DFT results

gaseous Si(N(CH3)2)(OCH3)3
functional: ωB97X-D3(BJ)
dipole moment: 0.97 D

gaseous RuH(SiHCl2)Cl2(CO)2
functional: ωB97X-D3(BJ)
remark: a species has a lower, rearranged form; a species has a lower isomer
dipole moment: 4.25 D

gaseous Ru(dmpd)I, dmpd: 2,4-dimethylpentadienyl
functional: ωB97X-D3(BJ)
dipole moment: 5.33 D

gaseous TiH(N(CH3)2)2Cl
functional: ωB97X-D3(BJ)
dipole moment: 3.95 D

gaseous AlH(CH3C(O)O)(CH3)
functional: ωB97X-D3(BJ)
dipole moment: 2.63 D

gaseous Sn(CH3)3(PH2)
functional: ωB97X-D3(BJ)
dipole moment: 1.58 D

gaseous W(NH2)4Br
functional: ωB97X-D3(BJ)
dipole moment: 5.29 D

gaseous Ru(CH2CHCH2)(SiH3)(cod), cod: 1,5-cyclooctadiene
functional: ωB97X-D3(BJ)
dipole moment: 3.06 D